{"formula": "dissociation of adsorbed WO2Cl2 into adsorbed WO2Cl and Cl on O-covered, Si-terminated tetragonal WSi2(112) (12.9 O nm⁻²)", "case": "slab area 1.24 × 10⁻¹⁴ cm² per cell", "xc": "RPBE//rev-vdW-DF2", "remark": "the surface itself rearranges; the layer rearranges into a higher form than its reference, and a lower one may exist; may include a further rebuilding of the surface", "reverse activation barrier from the separately adsorbed products [eV]": 1.69}
{"formula": "tetragonal copper dialuminide", "sg": "#140", "case": "Cl-O complex (off-center substitutional Cl at the Al site, interstitial O), θ structure, 96-site cell, d = 2.93 Å, 2 host atoms neighbouring both, Cl with 3 Al and 2 Cu neighbours, O with 4 Al neighbours", "xc": "RPBE on rescaled r²SCAN geometries", "remark": "not checked against measurements; the lone Cl has another site of nearly the same energy; may include binding to the vacancy beside Cl", "binding energy (positive if they attract) [eV]": 0.323}
{"formula": "hexagonal vanadium disilicide", "sg": "#180", "case": "He_i diffusion, direction of minimum diffusivity, lying in the (001) plane", "xc": "r²SCAN+rVV10 + harmonic transition-state theory on rescaled r²SCAN geometries and vibrations", "remark": "not checked against measurements; rough, as the barrier is comparable to kT; most of the impurity would be trapped at vacancies, so a measured diffusivity would be lower; reaching this path from the most stable site may cost more", "log10 of the diffusivity in m²/s (100 °C)": -11.7, "log10 of the diffusivity in m²/s (400 °C)": -9.6, "log10 of the diffusivity in m²/s (800 °C)": -8.7, "activation energy of diffusion (Arrhenius slope at 400 °C) [eV]": 0.33, "log10 of the diffusion prefactor D0 in m²/s (400 °C)": -7.1}
{"formula": "molybdenum thermal ALD on the Mo(110) surface by alternating Mo(CH2CHCHCH2)3 and H2O pulses", "case": "doses: 10 Pa for 2 s then 100 Pa for 10 s, with 5 s purges", "xc": "a mean-field microkinetic model on optB88-vdW//rev-vdW-DF2 (worse than guessing on published processes)", "remark": "this model missed its lab check; the precursor already loosens a ligand as it lands; the model has no sink for the precursor's carbon, so any that stays limits growth; saturation is unsure, as dense layers rebuild the surface; no growth of Mo, with solid C favoured; that may be false, as this functional puts deposition too far uphill", "net Mo growth per cycle (300 °C) [atoms/nm²]": 0.024}
{"formula": "complexation reaction [Ca(H2O)9]²⁺ + Br⁻ → [CaBr(H2O)6]⁺ + 3 H2O in water", "xc": "PBE0-D3(BJ)/SMD//B3LYP-D4 with no outer waters", "remark": "the same calculation in ωB97M-V/SMD missed its lab check; the method's mean absolute error on like measurements is 10.0 log units", "log10 of the binding constant at 25 °C": 7.6}
{"formula": "3C-SiC", "sg": "F-43m", "case": "Si on C's site, net spin 1 μB at charge +1 and 0 μB at charge 0", "xc": "HSE", "remark": "such values missed their lab check", "emission width at 0 K (electron capture at charge +1) [eV]": 0.42}
{"formula": "pre-reactive complex for gas-phase ligand exchange between MoHF5 and AlH3 to form MoH2F4 and AlH2F", "case": "spin singlet", "xc": "ωB97X-D3(BJ)", "entropy at 298 K and 1 bar relative to the separated reactants [J/(mol K)]": -122.4, "total Hirshfeld charge on the first reactant's atoms [e]": 0.25}
{"formula": "amorphous In-Ga-Zn-O (In:Ga:Zn = 2:1:3)", "case": "O atom (bonded to 2 In and 1 Zn; to 2 In and 2 Zn without the defect; 3.10 Å from the defect) at interstitial H (charge +1; as a hydroxyl; nearest metals Zn at 2.5 Å, Zn at 2.5 Å, Zn at 2.6 Å, In at 2.7 Å and In at 3.2 Å)", "xc": "r²SCAN", "remark": "not checked against measurements; a learned potential made the glass; includes a lasting rearrangement of the glass; without the cell's charged background, about 0.2 eV higher per unit of positive charge; with the core hole its sign may differ", "initial-state O 1s binding-energy shift (relative to its element's mean in the defect-free film) [eV]": -0.45, "initial-state O 1s binding-energy shift (relative to the same atom without the defect) [eV]": -0.29}
{"formula": "Si_Hf near the a-HfO2/a-InGaZn4O7 interface", "case": "5.4 Å into the amorphous HfO2 from interface 1, at a site bonded to 7 O, Fermi level at the VBM of amorphous InGaZn4O7, against Si and hcp Hf", "xc": "HSE", "remark": "one site in one model; not converged with the cell's size; a hybrid's energy for a metal is a doubtful reference; not checked against measurements", "formation energy (charge 0) [eV]": 2.99}
{"formula": "(Mg, Ta) co-doped monoclinic Hf0.5Zr0.5O2 (P21/c) with 6.25% Mg and 12.5% Ta on the cation sites", "case": "0 GPa, Hf13Zr13Ta4Mg2O64 quasirandom supercell, single configuration", "xc": "r²SCAN+rVV10", "remark": "not checked against measurements", "Hill bulk modulus [GPa]": 178, "Hill shear modulus [GPa]": 95}
{"formula": "otherwise bare Ge(001)-(2×1)", "case": "reaction Br* + H* → HBr(g) (recombinative desorption) at neighbouring atoms of two dimers in one row (Ge-Br and Sn-H), slab model with a 2.56 nm² lateral cell", "xc": "RPBE//r²SCAN+rVV10", "remark": "not checked against measurements", "reaction energy (to the separated products) [eV]": 0.87}
{"formula": "Ru substituting for Al at the coincidence interface of Al3Sc(111) with N-terminated wurtzite AlN(000-1)", "case": "one solute atom per 1.16 nm², matched at 4:13 surface cells, rotated by 13.9°, AlN strained by 3.2% and 3.2%", "xc": "RPBE", "remark": "the same calculation in r2SCAN missed its lab check; an idealized interface, with no sites tried inside the AlN; the conductor would break within itself first; the fracture surfaces are metastable", "Rice-Wang change in the work of separation per solute atom (negative if embrittling) (solute on the Al3Sc fracture surface) [eV]": 0.49}
{"formula": "CH3 adsorbed on Ru(10-15) precovered with 1.8 (EtCp) per nm²", "case": "1.69 nm² cell", "xc": "rev-vdW-DF2", "remark": "this method missed its lab check on clean surfaces; the clean surface's cell may differ in width", "change in adsorption energy from the clean surface (positive if weaker) [eV]": 0.14}
{"formula": "a-InGaO (In:Ga = 1:5)", "case": "O atom (bonded to 3 Ga; 2.65 Å from the defect) at interstitial H (charge -1; as H on metal; nearest metals Ga at 1.6 Å, Ga at 2.1 Å, In at 2.9 Å, Ga at 3.0 Å and Ga at 3.0 Å)", "xc": "LAK on r²SCAN geometries", "remark": "such values missed their lab check; a learned potential made the glass; usually not the lowest form at this charge", "quadrupole coupling C_Q of ¹⁷O [MHz]": 4.88}
{"formula": "reaction SiH2I2* → SiHI2* + H* on Si-terminated PtSi(011) (axes b < a < c) precovered with 3.8 CH2CHCH2 per nm²", "case": "slab area 1.58 × 10⁻¹⁴ cm² per cell", "xc": "harmonic transition-state theory on rev-vdW-DF2", "remark": "this method missed its lab check on clean surfaces' barriers; the barrier may be too high, as the path starts above the reactants' lowest state; the layer rearranges into a higher form than its reference, and a lower one may exist", "log10 of the forward rate constant in s⁻¹ (200 °C)": 2.6, "log10 of the forward rate constant in s⁻¹ (300 °C)": 4.3, "log10 of the forward rate constant in s⁻¹ (400 °C)": 5.5, "log10 of the backward rate constant in s⁻¹ (300 °C, per site at unit coverages)": -0.2, "log10 of the reaction probability per collision from the gas (300 °C, if the layer doesn't block it)": -8.2}
{"formula": "GaAs(110), with one OH on each top Ga and one H on each top As", "case": "adsorbed product of the step O-H* + AlMe3 → O-AlMe2* + CH4, coverage 0.74 per nm²", "xc": "r²SCAN on r²SCAN+rVV10 geometries", "remark": "the surface is metastable, as it has a lower form; the product may have lower forms", "shift of the vacuum level by the adsorbate (relative to the adsorbate-free surface) [eV]": 0.25}